Compound, Space group, Case, Theory, Result
InLiO, P4/mmm, -, DFT-PBEsol, wavenumber of the lowest-lying optical phonon at the Brillouin zone centre (negative if imaginary) 82.21 1/cm
Sn2Si3Ge5, I-4m2, -, MACE-MPA-0 (machine-learned potential), wavenumber of the lowest-lying optical phonon at the Brillouin zone centre (negative if imaginary) 45.26 1/cm
W3Re, Immm, -, PET-OMat-S (machine-learned potential), wavenumber of the lowest-lying optical phonon at the Brillouin zone centre (negative if imaginary) 79.40 1/cm
HfTi2NbO8, Imm2, -, MACE-MPA-0 (machine-learned potential), wavenumber of the lowest-lying optical phonon at the Brillouin zone centre (negative if imaginary) 60.78 1/cm
4H-Ge, P6_3/mmc, biaxially strained by -1% in the (0001) plane, PET-OMAD-S (machine-learned potential), wavenumber of the lowest-lying optical phonon at the Brillouin zone centre (negative if imaginary) 47.84 1/cm
CdSbS2Br, C2/m, -3% uniaxial deformation along [100], DFT-PBEsol, "wavenumber of the lowest-lying optical phonon at the Brillouin zone centre (negative if imaginary) 34.52 1/cm; relative permittivity εr (electronic contribution, averaged over directions) 9.288; isotropically averaged refractive index n(λ → ∞) 3.048"
MnVPAs, P3m1, -, MACE-MPA-0 (machine-learned potential), wavenumber of the lowest-lying optical phonon at the Brillouin zone centre (negative if imaginary) 200.8 1/cm
Sn3C2Ge, C222_1, -, MACE-MPA-0 (machine-learned potential), wavenumber of the lowest-lying optical phonon at the Brillouin zone centre (negative if imaginary) 70.00 1/cm
CsO, P-62m, -, DFT-PBEsol, "wavenumber of the lowest-lying optical phonon at the Brillouin zone centre (negative if imaginary) 41.06 1/cm; relative permittivity εr (electronic contribution, averaged over directions) 3.412; isotropically averaged refractive index n(λ → ∞) 1.847"
KTlI2, P-3m1, -, SevenNet-l3i5 (machine-learned potential), wavenumber of the lowest-lying optical phonon at the Brillouin zone centre (negative if imaginary) 32.36 1/cm
K2CdZnP2, P-6m2, -, DFT-PBEsol, wavenumber of the lowest-lying optical phonon at the Brillouin zone centre (negative if imaginary) 52.21 1/cm
MgCd2ZnO4, Pm, -, MACE-MPA-0 (machine-learned potential), wavenumber of the lowest-lying optical phonon at the Brillouin zone centre (negative if imaginary) 64.78 1/cm
GeSe, -, "two-dimensional (2D) nanosheet, +2.4% uniaxial strain along the shortest lattice vector", DFT (LDA), wavenumber of the lowest-lying optical phonon at the Brillouin zone centre (negative if imaginary) 31.90 1/cm
merenskyite (PdTe2), -, under 3 GPa pressure, DFT-r2SCAN, wavenumber of the lowest-lying optical phonon at the Brillouin zone centre (negative if imaginary) 74.67 1/cm
Ti4InAlC2, P-6m2, -, PET-OMat-S (machine-learned potential), wavenumber of the lowest-lying optical phonon at the Brillouin zone centre (negative if imaginary) 75.32 1/cm
epsilon-FeSi, P2_13, -, optB88-vdW, wavenumber of the lowest-lying optical phonon at the Brillouin zone centre (negative if imaginary) 217.7 1/cm
PbSO3, P2_1/m, -, DFT-PBEsol, wavenumber of the lowest-lying optical phonon at the Brillouin zone centre (negative if imaginary) 50.59 1/cm
KLaHfZrO6, F-43m, -, MACE-MPA-0 (machine-learned potential), wavenumber of the lowest-lying optical phonon at the Brillouin zone centre (negative if imaginary) -235.8 1/cm
ZnTe, P6_422, -, DFT (LDA), wavenumber of the lowest-lying optical phonon at the Brillouin zone centre (negative if imaginary) 41.01 1/cm
Mn3NiZn4, Cmmm, -, SevenNet-l3i5 (machine-learned potential), wavenumber of the lowest-lying optical phonon at the Brillouin zone centre (negative if imaginary) 77.86 1/cm
Pb4S3Se, R-3m, -2.4% uniaxial deformation along [0001], PET-MAD-S 1.6 (machine-learned potential), wavenumber of the lowest-lying optical phonon at the Brillouin zone centre (negative if imaginary) 34.70 1/cm
Ba2ZrTiO6, P4mm, biaxially strained by -3% in the (001) plane, DFT-PBEsol, "wavenumber of the lowest-lying optical phonon at the Brillouin zone centre (negative if imaginary) 62.44 1/cm; relative permittivity εr (electronic contribution, averaged over directions) 5.294; isotropically averaged refractive index n(λ → ∞) 2.301; birefringence Δn (ne − no) -0.114"
VFe2Al, Fm-3m, -, DFT-r2SCAN, wavenumber of the lowest-lying optical phonon at the Brillouin zone centre (negative if imaginary) 253.7 1/cm
CdHgSTe, P3m1, biaxially strained by -1% in the (0001) plane, DFT-PBEsol, wavenumber of the lowest-lying optical phonon at the Brillouin zone centre (negative if imaginary) 19.77 1/cm